DFT results

compound  symmetry  method  density of electronic states at εF [per eV per atom]
monoclinic La2Mg3Rh2  C2/m, no. 12  r²SCAN  0.49
rhombohedral BLa2MgPt6  R-3m, no. 166  r²SCAN  0.29
hexagonal NiTbZn  P-62m, no. 189  r²SCAN  0.69
rhombohedral AgPd3Sb8  R-3, no. 148  r²SCAN  0.34
orthorhombic AlCaGe2Sr2  Ibam, no. 72  r²SCAN  0.37
hexagonal Fe3IrSc2  P6_3/mmc, no. 194  r²SCAN  0.55
monoclinic GaMnPd3  C2/c, no. 15  r²SCAN  0.33
Y3Ni2Sn4  C2/m  r²SCAN  0.51